DFT results

Cd3TeS2 (space group Cmc2_1, no. 36), uniaxially strained by +3.6% along [100] | DFT (LDA) | strain-induced change in total energy: 5.025 meV per atom | stress along the uniaxial loading direction (positive for tension): 1.644 GPa
TaNb2N3 (space group P-3m1), at 2.5 GPa | DFT-PBE | near-Fermi-level density of states (DOS, window half-width ≈ 0.2 eV): 0.452 states/eV per atom